Simulation summary

cleavage of the Ge–O bond by NH₃ in water for the Ge(OH)₃-OGe(OH)₃ cluster model of GeO₂, microsolvated by 3 extra waters, 1 mol/L etchant, associative route, not the most favorable path found
functional: PBE0-D3(BJ)/SMD//B3LYP-D4
remark: this method missed its lab check
Gibbs free energy barrier at 25 °C (largest rise from the reactants or any preceding minimum): 61.3 kJ/mol

aqueous cleavage of the Si-O bond of Si(CH3)-O at a corner of the cage Si4O6, whose other corners bear H (a cluster model of a low-k organosilicate) by HF2⁻, associative pathway, 3 additional explicit waters, etchant concentration 1 mol/L
functional: ωB97M-V/C-PCM//B3LYP-D4
remark: this method missed its lab check
Gibbs free energy barrier at 25 °C (largest rise from the reactants or any preceding minimum): 50.8 kJ/mol
log10(k_Eyring/s⁻¹) per bond at 25 °C with 1 mol/L etchant: 3.9

Si–F bond rupture in liquid water by H2O attack on Si(SiH₃)₃–F (a model cluster for halogen-etched Si), model with 3 extra explicit waters, reacting associatively in pure water
functional: LC-ωPBE-D3(BJ)/SMD//B3LYP-D4
remark: this method missed its lab check
Gibbs free energy barrier at 25 °C (largest rise from the reactants or any preceding minimum): 75.4 kJ/mol
log10(k_Eyring/s⁻¹) per bond at 25 °C in pure water: -0.4

aqueous cleavage of the Si-C bond of Si(OH)3-CH2Cl (a cluster model of a low-k film, as made or after a plasma) by HF, associative pathway, 3 additional explicit waters, etchant concentration 1 mol/L
functional: ωB97M-V/SMD//B3LYP-D4
remark: this method missed its lab check
Gibbs free energy barrier at 25 °C (largest rise from the reactants or any preceding minimum): 146.8 kJ/mol
log10(k_Eyring/s⁻¹) per bond at 25 °C with 1 mol/L etchant: -12.9
log10 of the bimolecular Eyring rate constant per bond (L mol⁻¹ s⁻¹, 25 °C, dilute limit): -12.9